Calculated properties

* Ti3Pt on CdSe(0001): r2SCAN with HSE06 band edges (remark: this method failed its lab check) electron barrier -0.46 eV, hole barrier 1.87 eV
* HgₓZn₁₋ₓSe (x = 0.0625)/ZnₓMg₁₋ₓSe (x = 0.875) heterojunction on GaAs(110): HSE06 + SOC electron barrier from the first layer into the second 0.173 eV, hole barrier from the first layer into the second 0.175 eV, calculated first layer's gap 2.078 eV, calculated second layer's gap 2.425 eV
* amorphous Si0.7Y0.3O1.85 on InAlAs2: r2SCAN with hybrid band edges (remark: a learned potential made the glass; this method failed its lab check) electron barrier 2.525 eV, hole barrier 3.926 eV
* hexagonal WSe₂(0001)/cubic CuI(110): r2SCAN+rVV10 work of separation 0.21 J/m², shortest distance across 3.75 Å, interface dipole 0.13 eV